First-principles data

- tungsten diarsenide (WAs2) (C2/m), +1.2% biaxial strain in the (100) plane: LDA density of states within about 0.2 eV of the Fermi level 0.370 states/eV per atom, energy relative to the unstrained cell 4.125 meV/atom, mean in-plane stress, positive in tension 3.420 GPa
- Au7Ni (I4/mmm): PET-OMat-S (machine-learned potential) lowest optical phonon at the zone centre (negative if imaginary) 52.83 cm⁻¹